{"compound": "Mn₃Rh₂Se₈", "space_group": "C2/m", "system": "substitutional molybdenum on the manganese site (site 1 of 2), substituted fraction x = 1/6", "method": "PET-OMat-S (machine-learned potential)", "remark": "not the ground state", "substitution energy [eV]": 1.5}
{"compound": "ordered Sn₀.₂₅Ge₀.₁₂₅Si₀.₆₂₅", "space_group": "Cmm2", "system": "neutral germanium-site vacancy, 32-atom supercell, elemental reference states", "method": "PET-OMat-S (machine-learned potential)", "formation energy [eV]": 2.1}
{"compound": "Mn₅MoV₄", "space_group": "P4/mmm", "system": "(110) surface plane, 4.0 Å slab", "method": "HISS", "remark": "doubtful: it includes the strain energy of another functional's geometry", "surface energy [J/m²]": 4.0}
{"compound": "Ga2S3", "system": "Co substituting for Ga (6-fold site) in a sheet, 1 in 16", "method": "r2SCAN+rVV10", "substitution energy [eV]": 0.8}
{"compound": "C₂HfN₂Nb₃", "space_group": "Cm", "system": "(010) surface plane, 7.7 Å slab", "method": "optB88-vdW", "work function φ [eV]": 4.2}
{"compound": "InNi₃", "space_group": "I4/mmm", "method": "BEEF-vdW", "remark": "doubtful: the average over energy may be far from the value at the Fermi level itself, and can even change the other way", "mean density of states in a window of roughly ±0.2 eV centred on EF [states/eV per atom]": 1.320}
{"compound": "Pb₅SSeTe₃", "space_group": "Imm2", "method": "r²SCAN", "hole eff. mass (directional harmonic avg.) [mₑ]": 0.162}
{"compound": "Ba2PbF6", "space_group": "Immm", "system": "(001) surface, 12.8 Å film", "method": "SOGGA", "surface energy [J/m²]": 0.5}
{"compound": "Al₅Ba₅Si", "space_group": "P-6m2", "system": "substitutional strontium on the barium site (5-fold site), substituted fraction x = 1/15", "method": "r²SCAN", "mean density of states in a window of roughly ±0.4 eV centred on EF [states/eV per atom]": 0.412}
{"compound": "Ni₂RuW", "space_group": "I4/mmm", "system": "(100) surface plane, 5.4 Å slab", "method": "optPBE-vdW", "work function φ [eV]": 4.8}
{"compound": "Al₃La₂Pt₄Sc", "space_group": "P-4m2", "method": "optPBE-vdW", "mean density of states in a window of roughly ±0.4 eV centred on EF [states/eV per atom]": 0.748}
{"compound": "Cu₂DySi₂", "space_group": "I4/mmm", "system": "(100) surface plane, 5.9 Å slab", "method": "r²SCAN", "remark": "doubtful: the cell isn't fully relaxed", "work function φ [eV]": 4.1}